Ba2RhAg [R3m]
functional: r²SCAN+rVV10
field gradient Vzz (Rh): 5.30 ×10²¹ V/m²
field gradient's asymmetry (Rh): 0.00
field gradient Vzz (Ag): 11.7 ×10²¹ V/m²
field gradient's asymmetry (Ag): 0.00

C26H32N2NiO2S4 [P-1]
functional: r²SCAN+rVV10
field gradient Vzz (N): -11.1 ×10²¹ V/m²
field gradient's asymmetry (N): 0.04
quadrupole coupling size (N): 5.49 MHz
highest NQR line (N): 4.17 MHz
field gradient Vzz (Ni): -16.7 ×10²¹ V/m²
field gradient's asymmetry (Ni): 0.19

Cr2CoNi6 intermetallic [Fmmm]
functional: DFT (r2SCAN)
field gradient Vzz (Cr): -0.44 ×10²¹ V/m²
field gradient's asymmetry (Cr): 0.79
quadrupole coupling size (Cr): 1.60 MHz
highest NQR line (Cr): 0.876 MHz
field gradient Vzz (Co): 3.23 ×10²¹ V/m²
field gradient's asymmetry (Co): 0.44

Sc4CoIn3 intermetallic [P4/mmm]
functional: DFT (r2SCAN)
field gradient Vzz (Co): 3.61 ×10²¹ V/m²
field gradient's asymmetry (Co): 0.00
quadrupole coupling size (Co): 36.6 MHz
highest NQR line (Co): 7.85 MHz